DFT results

- rhombohedral cadmium metastannate (CdSnO3) (#155), +3% biaxial strain in the (0001) plane: PBEsol (remark: without LO-TO splitting) highest Γ-point phonon frequency 583 cm^-1
- Ga4AlN5 (I-4m2): PBE formation energy per atom -0.6 eV per atom